compound & symmetry & case & method & result \\
\hline
ZrI3 & P63/mcm & - & r²SCAN+D4 & chroma 11; L* value 48; a* 1; CIE b* -11; reflectance at 633 nm 14 %; α$_{sol}$ (flat surface) 75 % \\
RaIrSb & P213 & wavelength: 633, thickness: 10 & DFT-r2SCAN & chroma 8; α$_{sol}$ (flat surface) 53 %; visible light transmittance of a 10 nm thick film 25 %; spectral bandwidth of optical hyperbolicity 0.00 eV \\
half-Heusler MgNiSb & F$\bar{4}$3m, No. 216 & wavelength: 633, thickness: 200 & DFT-PBEsol & chroma 31; α$_{sol}$ (flat surface) 45 %; daylight transmittance at a film thickness of 200 nm 3 %; spectral bandwidth of optical hyperbolicity 0.00 eV; reflectance contrast between polarisations at 633 nm 0 points \\
Ca$_2$Mg$_2$Cd & I4/mmm, No. 139 & wavelength: 532, thickness: 10 & DFT-PBEsol & chroma 7; α$_{sol}$ (flat surface) 24 %; daylight transmittance at a film thickness of 10 nm 43 %; spectral bandwidth of optical hyperbolicity 0.00 eV; reflectance contrast between polarisations at 532 nm 2 points \\
Ti$_2$CF$_2$ MXene & - & wavelength: 633, thickness: 10 & DFT-PBEsol & chroma 15; α$_{sol}$ (flat surface) 48 %; visible light transmittance of a 10 nm thick film 53 %; spectral bandwidth of optical hyperbolicity 1.45 eV \\
Zr$_3$InC & Pm$\bar{3}$m, No. 221 & wavelength: 450, thickness: 10 & DFT-PBEsol & chroma 8; α$_{sol}$ (flat surface) 48 %; daylight transmittance at a film thickness of 10 nm 15 %; spectral bandwidth of optical hyperbolicity 0.00 eV; reflectance contrast between polarisations at 450 nm 0 points \\
YMg5Pt & P4/mmm & wavelength: 633, thickness: 10 & DFT-PBEsol & chroma 3; α$_{sol}$ (flat surface) 36 %; daylight transmittance at a film thickness of 10 nm 32 %; spectral bandwidth of optical hyperbolicity 0.00 eV; reflectance contrast between polarisations at 633 nm 7 points \\
monoclinic MoO2 & P21/c & wavelength: 633, thickness: 10 & DFT-PBEsol & chroma 19; α$_{sol}$ (flat surface) 56 %; daylight transmittance at a film thickness of 10 nm 68 %; spectral bandwidth of optical hyperbolicity 0.00 eV; reflectance contrast between polarisations at 633 nm 23 points; CIELAB a* − b* 7 \\
Zr$_3$Ru$_2$Pd & Cmmm, No. 65 & wavelength: 633, thickness: 10 & DFT-PBE & chroma 3; α$_{sol}$ (flat surface) 41 %; daylight transmittance at a film thickness of 10 nm 26 %; spectral bandwidth of optical hyperbolicity 0.00 eV; reflectance contrast between polarisations at 633 nm 4 points; mean absorption cross section per unit volume of a small sphere in water at wavelengths from 400 to 700 nm 12.5 μm² per μm³ \\
YBiSe & P4/nmm & wavelength: 633, thickness: 10 & DFT-PBE & chroma 4; α$_{sol}$ (flat surface) 46 %; visible light transmittance of a 10 nm thick film 38 %; spectral bandwidth of optical hyperbolicity 1.28 eV \\
SrPtCd & P-62m & wavelength: 633, thickness: 10 & DFT-r2SCAN & chroma 16; α$_{sol}$ (flat surface) 41 %; daylight transmittance at a film thickness of 10 nm 37 %; spectral bandwidth of optical hyperbolicity 0.00 eV; reflectance contrast between polarisations at 633 nm 19 points \\
TiWC2 & P63/mmc & wavelength: 633, thickness: 10 & DFT-r2SCAN & chroma 9; α$_{sol}$ (flat surface) 47 %; daylight transmittance at a film thickness of 10 nm 15 %; spectral bandwidth of optical hyperbolicity 0.00 eV; reflectance contrast between polarisations at 633 nm 2 points \\
BaBi2Sb & P4/mmm & wavelength: 633, thickness: 10 & DFT-PBEsol & chroma 6; α$_{sol}$ (flat surface) 25 %; visible light transmittance of a 10 nm thick film 29 %; spectral bandwidth of optical hyperbolicity 0.00 eV \\
Na$_4$PtAu & I422, No. 97 & wavelength: 633, thickness: 10 & DFT-PBEsol & chroma 9; α$_{sol}$ (flat surface) 39 %; daylight transmittance at a film thickness of 10 nm 59 %; spectral bandwidth of optical hyperbolicity 0.00 eV; reflectance contrast between polarisations at 633 nm 43 points \\
half-Heusler MgPtSb & - & wavelength: 633, thickness: 10 & DFT-PBEsol & chroma 19; α$_{sol}$ (flat surface) 43 %; visible light transmittance of a 10 nm thick film 62 %; spectral bandwidth of optical hyperbolicity 0.00 eV \\
Zr$_2$CSb & P6$_3$/mmc, No. 194 & wavelength: 450, thickness: 10 & DFT-PBEsol & chroma 2; α$_{sol}$ (flat surface) 43 %; daylight transmittance at a film thickness of 10 nm 28 %; spectral bandwidth of optical hyperbolicity 0.00 eV; reflectance contrast between polarisations at 450 nm 4 points \\
Y$_2$Tl$_2$C & P$\bar{3}$m1, No. 164 & wavelength: 633, thickness: 10 & r²SCAN+rVV10 & chroma 7; α$_{sol}$ (flat surface) 44 %; daylight transmittance at a film thickness of 10 nm 28 %; spectral bandwidth of optical hyperbolicity 0.12 eV; reflectance contrast between polarisations at 633 nm 4 points \\
CaRhO$_3$ & Cmcm, No. 63 & wavelength: 633, thickness: 10 & DFT-PBEsol & chroma 1; α$_{sol}$ (flat surface) 71 %; daylight transmittance at a film thickness of 10 nm 53 %; spectral bandwidth of optical hyperbolicity 0.31 eV; reflectance contrast between polarisations at 633 nm 6 points \\
YPaIr$_2$Ge$_4$ & Immm, No. 71 & wavelength: 633, thickness: 10 & DFT-PBEsol & chroma 5; α$_{sol}$ (flat surface) 48 %; daylight transmittance at a film thickness of 10 nm 23 %; spectral bandwidth of optical hyperbolicity 0.00 eV; reflectance contrast between polarisations at 633 nm 9 points \\
Ti$_2$PoS$_3$ & P$\bar{6}$m2, No. 187 & wavelength: 633, thickness: 10 & DFT-r2SCAN & chroma 11; α$_{sol}$ (flat surface) 46 %; daylight transmittance at a film thickness of 10 nm 49 %; spectral bandwidth of optical hyperbolicity 0.30 eV; reflectance contrast between polarisations at 633 nm 21 points \\
V$_2$Pd & Fmmm, No. 69 & wavelength: 633, thickness: 10 & DFT-PBEsol & chroma 2; α$_{sol}$ (flat surface) 34 %; daylight transmittance at a film thickness of 10 nm 14 %; spectral bandwidth of optical hyperbolicity 0.00 eV; reflectance contrast between polarisations at 633 nm 9 points; mean absorption cross section per unit volume of a small sphere in water at wavelengths from 400 to 700 nm 8.9 μm² per μm³ \\
SrRh$_4$Ge$_6$ & P$\bar{6}$m2, No. 187 & wavelength: 633, thickness: 10 & DFT-PBEsol & chroma 9; α$_{sol}$ (flat surface) 41 %; daylight transmittance at a film thickness of 10 nm 31 %; spectral bandwidth of optical hyperbolicity 0.00 eV; reflectance contrast between polarisations at 633 nm 9 points; mean absorption cross section per unit volume of a small sphere in water at wavelengths from 400 to 700 nm 16.0 μm² per μm³ \\
C15 CaAl2 & Fd-3m & wavelength: 250, thickness: 10 & DFT-PBEsol & chroma 8; α$_{sol}$ (flat surface) 33 %; daylight transmittance at a film thickness of 10 nm 19 %; spectral bandwidth of optical hyperbolicity 0.00 eV; reflectance contrast between polarisations at 250 nm 0 points \\
SrMg2Cd2 & I4/mmm & wavelength: 282, thickness: 10 & r²SCAN+rVV10 & chroma 11; α$_{sol}$ (flat surface) 26 %; daylight transmittance at a film thickness of 10 nm 38 %; spectral bandwidth of optical hyperbolicity 0.00 eV; reflectance contrast between polarisations at 282 nm 3 points \\